DFT results

carbon dioxide phase III, under 6 GPa pressure | HSE06+D3 | longest distance from C to its first shell of neighbours 1.159 Å | change in volume -26.50 %